Computed values

Cl-covered Ge(001)-2×1, reaction BH3(g) + Cl* → BH2* + HCl(g) (exchange with a surface group; the two bonds swap partners) at a surface Sn atom next to Ge, lateral cell area of 2.56 nm² / r2SCAN+rVV10 / bond distance of the new B-Sn bond in the product state: 2.22 Å